Simulation summary

compound, space group, method, result
La2Ag4InGa3, P-4m2, DFT-r2SCAN, average Bader volume of La 23.8 Å^3; average Bader volume of Ag 22.7 Å^3; average Bader volume of In 22.6 Å^3; average Bader volume of Ga 19.4 Å^3
La4Ru2Zn3, C2/m, DFT-r2SCAN, La 5d electron count per atom (filled states) 2.4; La 5d-band center vs. EF (occupied states) -1.75 eV; La 4f electron count per atom (filled states) 0.2; La 4f-band center vs. EF (occupied states) -1.45 eV; Ru 4d electron count per atom (filled states) 7.6; Ru 4d-band center vs. EF (occupied states) -2.00 eV